Computed values

According to r2SCAN on HSE06 geometries, substitutional chromium on the silicon site (Cr_Si) in beta-Si₃N₄ (charge -1, spin 3/2, about Cs symmetry, nucleus: Si with 4 N at 1.70 to 1.75 Å, 3.13 Å from the atom with the most spin, mean of 2 alike) has a Voronoi atomic spin population ρ of 0.010 electrons.
According to DD-PBE0 on HSE06 geometries, interstitial Re in diamond cubic Si [Fd-3m] (charge 0, spin 1/2, about D2 symmetry, nucleus: Si with 4 Si at 2.35 to 2.36 Å, 4.5 Å from the atom with the most spin, mean of 4 alike, the lower in isotropic coupling's size of 2 such) (remark: sensitive to the k-mesh) has a Voronoi atomic spin population ρ of 0.006 electrons.
According to HSE06 hybrid DFT, a pair made of a vacancy on the silicon sublattice and substitutional phosphorus on the silicon site (V_Si–P_Si) in 4H-SiC (4H polytype, charge -1, spin 1, on the hexagonal site of Si and the quasi-cubic site of Si, about Cs symmetry, nucleus: Si with 4 C at 1.82 to 1.92 Å, 3.68 Å from the atom with the most spin) has a Voronoi atomic spin population ρ of 0.001 electrons, a net s-electron spin within the atom's projector augmented-wave sphere of -0.002 electrons, a PAW-sphere p spin population of the atom of -0.005 electrons and a d-orbital spin population in the atom's PAW sphere of 0.006 electrons.
According to r2SCAN on HSE06 geometries, a pair made of the hydrogen interstitial and a vacancy on the germanium sublattice (Hᵢ–V_Ge) in rutile GeO₂ [P4₂/mnm, #136] (charge -2, spin 1/2, about Cs symmetry, nucleus: O with 2 Ge at 1.78 Å, 2.79 Å from the atom with the most spin, mean of 2 alike) has a Voronoi atomic spin population ρ of 0.035 electrons.
At the PBEsol on HSE06 geometries level, substitutional chlorine on the oxygen site (Cl_O) in monoclinic ZrO₂ (charge 0, spin 1/2, on the O site with 3 Zr at a mean 2.09 Å, about C1 symmetry, nucleus: Zr with 7 O at 2.03 to 2.32 Å, 4.02 Å from the atom with the most spin) shows a Voronoi atomic spin population ρ of 0.034 electrons.
At the PBEsol on HSE06 geometries level, substitutional aluminum on the lanthanum site (Al_La) in hexagonal La₂O₃ [P3̄m1, #164] (charge -1, spin 1/2, about Cs symmetry, nucleus: La with 7 O at 2.41 to 2.94 Å, with the most spin, mean of 2 alike) (remark: the cell is far too small for this state) shows a Voronoi atomic spin population ρ of 0.108 electrons.
According to DD-PBE0 on HSE06 geometries, interstitial O next to interstitial O in monoclinic HfO2 [P21/c] (charge -1, spin 1/2, about C1 symmetry, nucleus: Hf with 8 O at 2.05 to 2.33 Å, 2.16 Å from the atom with the most spin) (remark: this charge is never the stable one) has a Voronoi atomic spin population ρ of -0.013 electrons.
According to PBEsol on HSE06 geometries, a silicon interstitial (Siᵢ) in zinc blende Si₀.₅Ge₀.₅ [F4̄3m, #216] (an ordered alloy, charge -1, spin 1/2, about C1 symmetry, nucleus: Si with 3 Ge at 2.34 to 2.56 Å and 1 Si at 2.46 Å, part of the defect, 2.55 Å from the atom with the most spin) (remark: the state is in doubt; probably depends on the cell's size) has a Voronoi atomic spin population ρ of 0.107 electrons.
According to DD-PBE0 on HSE06 geometries, a pair made of an oxygen interstitial and substitutional tin on the silicon site (Oᵢ–Sn_Si) in α-quartz SiO₂ (charge +1, spin 1/2, about C1 symmetry, nucleus: Si with 4 O at 1.58 to 1.74 Å, 2.32 Å from the atom with the most spin) has a Voronoi atomic spin population ρ of -0.001 electrons.
According to r2SCAN on HSE06 geometries, a germanium vacancy (V_Ge) in Ge (at the measured lattice, charge -3, spin 1/2, about C1 symmetry, nucleus: Ge with 4 Ge at 2.46 to 2.54 Å, 5.57 Å from the atom with the most spin) (remark: probably depends on the cell's size; sensitive to the k-mesh) has a Voronoi atomic spin population ρ of 0.060 electrons.
At the HSE06 hybrid DFT level, a phosphorus interstitial (Pᵢ) in InP (charge 0, spin 1/2, about Cs symmetry, nucleus: In with 5 P at 2.53 to 2.93 Å, 2.93 Å from the atom with the most spin, mean of 2 alike) shows a Voronoi atomic spin population ρ of 0.014 electrons, a net s-electron spin within the atom's projector augmented-wave sphere of -0.002 electrons, a PAW-sphere p spin population of the atom of -0.009 electrons and a d-orbital spin population in the atom's PAW sphere of 0.021 electrons.
At the r2SCAN on HSE06 geometries level, a vacancy of Si in Si2N2O [Cmc21] (charge +1, spin 1/2, about C1 symmetry, nucleus: Si with 1 O at 1.62 Å and 3 N at 1.72 to 1.73 Å, 3.42 Å from the atom with the most spin) (remark: the state is in doubt) shows a Voronoi atomic spin population ρ of 0.001 electrons.